PET-OMat-S (machine-learned potential) gives monoclinic Rb5Cl4I (space group C2/m) (remark: without LO-TO splitting) an ω_max(Γ) of 127 cm^-1. PET-OMAD-S+D3(BJ) (machine-learned potential) predicts that monoclinic InYI6 (space group C2) (remark: without LO-TO splitting) has an ω_max(Γ) of 187 cm^-1.